formula & system & method & remark & electronic energy of reaction [eV] & reaction Gibbs energy at 200 °C with all gaseous species at partial pressures of 1 bar [eV] & reaction Gibbs energy at 300 °C with all gaseous species at partial pressures of 1 bar [eV] & reaction Gibbs energy at 400 °C with all gaseous species at partial pressures of 1 bar [eV] \\
\hline
reaction Rh(acac)(cod)(g) + 24 H2O(g) → Rh(s) + 13 CO2(g) + 67/2 H2(g) & acac: acetylacetonate, cod: 1,5-cyclooctadiene & RPBE//rev-vdW-DF2 & this method missed its lab check, putting depositions too far uphill & 10.58 & -6.85 & -9.23 & -11.69 \\
NbCl$_5$(g) + 9/2 SiH$_3$CH$_3$(g) → NbSi$_2$(s) + 5/2 SiCl$_2$(g) + 27/4 H$_2$(g) + 9/2 CH$_3$(g) & - & optB88-vdW//rev-vdW-DF2 & this method missed its lab check, putting depositions too far uphill & 11.38 & 5.44 & 4.38 & 3.31 \\
reaction MoCl4(g) + Si3H8(g) → MoSi2(s) + SiCl4(g) + 4 H2(g) & - & rev-vdW-DF2 & this method missed its lab check, putting depositions too far uphill & -4.66 & -5.85 & -6.06 & -6.28 \\
reaction 1/2 [NiCl2]2(g) + 1/3 SiH3CH3(g) → Ni(s) + 1/3 SiCl3CH3(g) + HCl(g) & - & optB88-vdW//rev-vdW-DF2 & this method missed its lab check, putting depositions too far uphill & -1.65 & -1.75 & -1.77 & -1.80 \\
reaction 3 Rh(C2H4)2Cp(g) + 4 SiH3CH3(g) → Rh3Si4(s) + 3 CpH(g) + 8 C2H4(g) + 13/2 H2(g) & - & RPBE//rev-vdW-DF2 & this method missed its lab check, putting depositions too far uphill & -1.28 & -8.51 & -9.86 & -11.21 \\
reaction Ni(PF3)4(g) + SiCl4(g) + 2 H2(g) → NiSi(s) + 4 PF3(g) + 4 HCl(g) & - & rev-vdW-DF2 & this method missed its lab check, putting depositions too far uphill & 3.85 & 0.56 & -0.07 & -0.70 \\
reaction MoH2Cp2(g) + 4 CH3CH2OH(g) → Mo(s) + 4 CH3CHO(g) + 5 C2H4(g) & - & optB88-vdW//rev-vdW-DF2 & this method missed its lab check, putting depositions too far uphill & 3.16 & -0.69 & -1.40 & -2.10 \\
reaction Ir(acac)3(g) + 11/6 (CH3)3CNH2(g) → Ir(s) + 6 CH3C(CH2)OH(g) + 5/6 CH3CCH(g) + 11/6 HCN(g) & acac: acetylacetonate & r2SCAN+rVV10//rev-vdW-DF2 & this method missed its lab check, putting depositions too far uphill & 8.66 & 3.14 & 2.10 & 1.07 \\
the reaction Ta((CH3)3CN)(N(CH3)2)3(g) + 6 Al(C2H5)3(g) → Al3Ta(s) + 3 Al(N(CH3)2)(C2H5)2(g) + (CH3)3CNH2(g) + 12 C2H4(g) + 5 H2(g) & - & RPBE//rev-vdW-DF2 & this method missed its lab check, putting depositions too far uphill & 7.50 & -2.47 & -4.25 & -6.01 \\
reaction 1/2 [Cu(Me-amd)]2(g) + 8/3 [AlH(CH3)2]2(g) → CuAl(s) + 1/3 Al(Me-amd)(CH3)2(g) + 2/3 AlH2(Me-amd)(g) + 10/3 Al(CH3)3(g) + 2 H2(g) & Me-amd: N,N'-dimethylacetamidinate & rev-vdW-DF2 & this method missed its lab check, putting depositions too far uphill & -0.14 & -2.68 & -3.16 & -3.65 \\
overall reaction Co(CO)$_4$ (g) + 2SiHCl$_3$ (g) + 2H$_2$ (g) → CoSi$_2$ (s) + 4CO (g) + 6HCl (g) & - & optB88-vdW//rev-vdW-DF2 & this method missed its lab check, putting depositions too far uphill & 5.83 & 2.44 & 1.78 & 1.13 \\
overall reaction W(C$_6$H$_6$)$_2$(g) + 2 SiH$_3$CH$_3$(g) = WSi$_2$(s) + 7 C$_2$H$_2$(g) + 5 H$_2$(g) & - & rev-vdW-DF2 & this method missed its lab check, putting depositions too far uphill & 14.44 & 7.07 & 5.75 & 4.41 \\
the reaction Ti(CH3)Cl3(g) + [AlCl3]2(g) + 7/2 H2(g) → TiAl(s) + Al(CH3)Cl2(g) + 7 HCl(g) & - & r2SCAN+rVV10//rev-vdW-DF2 & this method missed its lab check, putting depositions too far uphill & 8.38 & 6.56 & 6.19 & 5.82 \\
reaction Ru(CH2CHCHCH2)(PhEt)(g) + 13/2 HCHO(g) → Ru(s) + 6 C2H2(g) + 13/2 CO(g) + 17/2 H2(g) & PhEt: ethylbenzene & rev-vdW-DF2 & this method missed its lab check, putting depositions too far uphill & 16.64 & 5.40 & 3.48 & 1.55 \\
overall reaction Ru(CO)$_5$(g) + 6 Al(C$_2$H$_5$)$_3$(g) = RuAl$_6$(s) + 9 C$_2$H$_4$(g) + 9 C$_2$H$_6$(g) + 5 CO(g) & - & optB88-vdW//rev-vdW-DF2 & this method missed its lab check, putting depositions too far uphill & 3.06 & -7.16 & -9.14 & -11.07 \\
the reaction 13 Al(C2H5)3(g) + 3 TiF4(g) → Ti3Al(s) + 12 Al(C2H5)2F(g) + 15/2 C2H4(g) + 15/2 C2H6(g) & - & RPBE//rev-vdW-DF2 & this method missed its lab check, putting depositions too far uphill & -0.92 & -8.38 & -9.88 & -11.33 \\